Computed values

compound	symmetry	case	functional	remark	result
intermediate formed when Rh(CH2CHCH2)3 undergoes gas-phase ligand exchange with BCl3 to yield Rh(CH2CHCH2)2Cl and BCl2CH2CHCH2	-	singlet, with both the old and the new bonds	r²SCAN-D4//ωB97X-D3(BJ)	not checked against measurements	enthalpy at 298 K with respect to the infinitely separated reactants -87.0 kJ/mol
Si–O bond cleavage by aqueous F⁻ in the low-k organosilicate cluster model Si(CH3)2F-OSiH3	-	3 further explicit waters, etchant at 1 mol/L, associative path	DLPNO-CCSD(T)/CBS//B3LYP-D4 plus ωB97M-V/SMD solvation	this method missed its lab check; the change with temperature is unreliable	log10(k_Eyring/s⁻¹) per bond at 80 °C with 1 mol/L etchant 0.0
silicon (100) surface (2×1) whose dimers each carry one hydrogen atom and one OH group, with all the groups on the same side of the row	-	surface Si atom (bonded to O and 2 Si, and to C of the adsorbate; 1.4 Å below the adsorbate-free surface's top heavy atom) beside reacted 3-hexyne (inserted into a surface Si-Si bond), coverage 0.85 per nm²	r²SCAN+rVV10	other products may be lower	r(Si-O) 1.67 Å; minimum bond distance r_min(Si–Si) 2.36 Å; max. Si-Si bond distance 2.37 Å; interatomic distance of the Si-C bond (substrate to adsorbate) 1.90 Å
gas-phase reaction MoHCp(CO)3 → MoCp(CO)3 + H	-	-	PBE0-D3(BJ)	not checked against measurements	enthalpy change for the reaction at 298 K 274.8 kJ/mol; reaction entropy at 298 K and 1 bar 108 J/(mol K)
a free-standing (100) film of 12 cation layers cut from antipolar orthorhombic (Pbca) ZrO2	-	indexed on a 10.1 × 5.3 × 5.1 Å cell, bare	one-shot HSE06 on r²SCAN+rVV10 orbitals and geometries	not checked against measurements; the k-mesh can miss a band edge	VBM depth below the mean vacuum level of the two faces 8.13 eV; EA (average of both surfaces) 2.88 eV; computed electronic band gap (counting any surface states) 5.25 eV
amorphous In-Ga oxide (In:Ga = 1:5)	-	O atom (neighbours Ga at 1.83 Å (which has 4 O), Ga at 1.85 Å (4 O), In at 2.18 Å (5 O); 3.12 Å from the defect) at an O vacancy (charge +1; the missing O was bonded to 1 In and 2 Ga; nearest metals Ga at 2.1 Å, In at 2.1 Å, Ga at 2.6 Å, Ga at 2.9 Å and Ga at 3.4 Å)	r2SCAN	not checked against measurements; a learned potential made the glass; it may ionize in a larger cell; this form is never the stable one in HSE06	isotropic hyperfine interaction constant of the ¹⁷O nucleus -61.8 MHz; ¹⁷O hyperfine principal value (smallest in magnitude) -59.0 MHz; principal ¹⁷O hyperfine coupling constant of intermediate magnitude -59.2 MHz; largest-magnitude ¹⁷O A-tensor principal component -67.2 MHz
H interstitial in amorphous Ga-Zn-O (Ga:Zn = 1:1)	-	162-atom sample no. 8	DD-PBE0	a learned potential made the glass; not checked against measurements	(+1/-1) transition level below the conduction band minimum (most stable site for each charge state, hydride only for charge -1) 0.03 eV; (+1/-1) charge transition level below the conduction band minimum, between the most stable site of each charge state 0.03 eV
beta-Si3N4	P63/m	interstitial Ta, charge +2, spin 3/2, about S6 symmetry, nucleus: Si with 4 N at 1.72 to 1.79 Å, 3.47 Å from the atom with the most spin, mean of 6 alike	PBEsol on HSE06 geometries	-	local spin population from Voronoi analysis 0.010 electrons
aqueous half-reaction [Cu(C2H3N3)2(H2O)3]²⁺ + e⁻ ⇌ [Cu(C2H3N3)2]⁺ + 3 H2O	-	ligand, in any protonation state: 1,2,4-triazole	ωB97M-V/SMD//B3LYP-D4 with no outer waters and a literature proton hydration energy	this method missed its lab check; the method's mean absolute error on like measurements is 0.49 V	E⁰ vs. standard hydrogen electrode 0.97 V
amorphous InGaZnO4 with a low mass density of 5.53 g cm⁻³	-	Ga atom (neighbours O at 1.84, 1.85 and 1.86 Å; H at 1.62 Å; nearest metal Zn at 2.97 Å; 1.62 Å from the defect) at an O vacancy holding one H (charge 0; as H on metal; the missing O was bonded to 2 In and 1 Ga; nearest metals In at 1.9 Å, Ga at 2.0 Å, In at 2.2 Å, Zn at 3.9 Å and Zn at 3.9 Å)	LAK on r²SCAN geometries	a learned potential made the glass; this form is never the stable one in HSE06	local s spin magnetization inside the PAW sphere 0.009 electrons; p-orbital spin population in the atom's PAW sphere 0.022 electrons; d spin density integrated over the atom's PAW sphere 0.002 electrons
formation of a rearranged SnI2⁺ ion via e⁻ + SnBrI2 → SnI2⁺ + Br + 2e⁻ in the gas phase	-	-	r²SCAN-D4//ωB97X-D3(BJ)	not checked against measurements	thermochemical threshold at 0 K 10.44 eV
single gas-phase pair of neutral Mn and Pb atoms	-	lowest electronic state found, classical scattering by the repulsive part of the potential, by centre-of-mass energy	scalar-relativistic PBE0	not checked against measurements	momentum-transfer cross section at 100 eV 4.91 Å²; momentum-transfer cross section at 300 eV 3.03 Å²; momentum-transfer cross section at 1000 eV 1.65 Å²; momentum-transfer cross section at 3000 eV 0.906 Å²
single SnTe sheet adopting the SnS crystal structure	-	at +2% biaxial strain, uniform polarization reversal at fixed lattice	PBEsol	not checked against measurements	switching barrier E_b 0.53 meV per 4-atom cell
interstitial O in amorphous In-Ga-Zn oxide (In:Ga:Zn = 1:3:2)	-	at a site where it rests at charge 0 as a peroxide ion, with O bonded to Ga at 1.88 Å, Zn at 2.08 Å, and O bonded to Ga at 1.84 Å	DD-PBE0	a learned potential made the glass; not checked against measurements, and a related check on crystals missed; a single hole may be bound too weakly; one site in one model	(0/-1) level's depth below the conduction band minimum 1.58 eV; (-1/-2) level's depth below the conduction band minimum 2.01 eV; (0/-1) level relative to the valence band maximum 2.39 eV; (-1/-2) level relative to the valence band maximum 1.97 eV
Ga on Sn's site in free-standing monolayer SnS (puckered)	-	-	HSE06	such sites, shapes and spins missed their lab check	net spin magnetic moment (q = -1) 0.0 μB; nearest-neighbour Ga–S distance in charge state -1 2.63 Å; Bader charge of the Ga atom in charge state -1 0.59 e
oxidation of the Ge-Ge bond in the SiGe cluster model Ge(GeH3)(SiH3)(OH)-GeH3 by aqueous H2O2	-	3 further explicit waters, etchant at 1 mol/L, multistep oxidation	ωB97M-V/SMD//B3LYP-D4	this method missed its lab check; ωB97M-V's barriers for Ge and SiGe are far above those from measured etch rates	electronic part (gas phase) of the Gibbs activation barrier at 25 °C 38.3 kJ/mol; solvation contribution to the Gibbs free energy of activation (implicit solvent, 25 °C) 55.6 kJ/mol; zero-point energy contribution to the Gibbs free energy of activation at 25 °C -0.8 kJ/mol; thermal enthalpy contribution to the Gibbs free energy of activation at 25 °C -3.3 kJ/mol; activation entropy term −TΔS‡ at 25 °C 62.7 kJ/mol